{"formula": "barium magnesium silver germanide (Ba2MgAg4Ge3)", "sg": "P-4m2", "xc": "r2SCAN", "mean Bader charge on barium atoms [e]": 1.26, "mean Bader charge on magnesium atoms [e]": 1.41, "mean Bader charge on silver atoms [e]": -0.61, "mean Bader charge on germanium atoms [e]": -0.50}
{"formula": "cesium sodium aluminum antimonide (Cs2NaAlSb2)", "sg": "Ibam", "xc": "r2SCAN+rVV10", "mean Bader charge on cesium atoms [e]": 0.69, "mean Bader charge on sodium atoms [e]": 0.79, "mean Bader charge on aluminum atoms [e]": 1.59, "mean Bader charge on antimony atoms [e]": -1.88}
{"formula": "rubidium potassium plutonium fluoride (Rb2KPuF6)", "sg": "P21/c", "xc": "r2SCAN+U", "mean Bader charge on rubidium atoms [e]": 0.91, "mean Bader charge on potassium atoms [e]": 0.89, "mean Bader charge on plutonium atoms [e]": 2.27, "mean Bader charge on fluorine atoms [e]": -0.83}
{"formula": "rubidium thallium plutonium selenide (Rb2TlPuSe4)", "sg": "P2/m", "xc": "r2SCAN+rVV10", "mean Bader charge on rubidium atoms [e]": 0.79, "mean Bader charge on thallium atoms [e]": 0.74, "mean Bader charge on plutonium atoms [e]": 1.81, "mean Bader charge on selenium atoms [e]": -1.03}
{"formula": "Pd4CuZn8", "sg": "Pmm2", "xc": "r2SCAN", "mean Bader charge on palladium atoms [e]": -0.56, "mean Bader charge on copper atoms [e]": -0.07, "mean Bader charge on zinc atoms [e]": 0.29}
{"formula": "calcium iron nitride (Ca2FeN2)", "sg": "C2/m", "xc": "r2SCAN", "mean Bader charge on calcium atoms [e]": 1.42, "mean Bader charge on iron atoms [e]": 0.63, "mean Bader charge on nitrogen atoms [e]": -1.73}
{"formula": "hexagonal Tb2O3", "xc": "r2SCAN", "mean Bader charge on terbium atoms [e]": 2.15, "mean Bader charge on oxygen atoms [e]": -1.43}
{"formula": "copper silicide (Cu2Si)", "sg": "I41/amd", "xc": "r2SCAN", "mean Bader charge on copper atoms [e]": 0.01, "mean Bader charge on silicon atoms [e]": -0.03}